DFT results

[PBEsol ΔSCF on r2SCAN+rVV10 geometries] (101) surface of α-cristobalite SiO2 with a single-silanol density of 4.9 nm⁻², C atom (in C5H14InO; bonded to H, O and 2 C) of reacted InMe2(OiPr) (turned into C5H14InO (with H from the slab, on O)), 0.61 nm⁻² coverage (remark: not checked against measurements; other products may be lower): core-level C 1s binding-energy shift (relative to C bonded to H, O and 2 C in gaseous InMe2(OiPr)) = 1.29 eV